Calculated properties

monoclinic IrSc2O5 (#15) by PET-OMat, harmonic, on a structure that the potential relaxed and DFT didn't => lowest zone-center optical phonon frequency (MLIP, imaginary shown as negative) 112 cm^-1, ML-potential frequency of the top Gamma-point phonon excluding the LO shift 639 cm^-1, MLIP-predicted frequency of the softest cell-doubling mode (negative for an unstable mode) 54 cm^-1, wavenumber of the largest imaginary mode from a machine-learned force field (written as negative, 0 if absent) 0 cm^-1, MLIP maximum phonon frequency 661 cm^-1, mean phonon frequency ⟨ω⟩ (MLIP) 349 cm^-1
tetragonal ErYO6Se (#88) by PET-OMat, harmonic, on a structure that the potential relaxed and DFT didn't => lowest zone-center optical phonon frequency (MLIP, imaginary shown as negative) 44 cm^-1, ML-potential frequency of the top Gamma-point phonon excluding the LO shift 852 cm^-1, MLIP-predicted frequency of the softest cell-doubling mode (negative for an unstable mode) 27 cm^-1, wavenumber of the largest imaginary mode from a machine-learned force field (written as negative, 0 if absent) 0 cm^-1, MLIP maximum phonon frequency 852 cm^-1, mean phonon frequency ⟨ω⟩ (MLIP) 352 cm^-1